First-principles data

formula, symmetry, method, "principal plasma energy ratio ħω_p,mid/ħω_p,max"
ordered LiMg0.5Hg0.5, No. 216, r2SCAN, 1